{"compound": "monoclinic intermetallic CrPtNi3(010) surface", "space_group": "C2/m, monoclinic", "system": "7.2 Å film", "method": "HSE06 hybrid DFT", "average DOS within approximately ±0.2 eV of the Fermi level [states/eV per atom]": 0.741}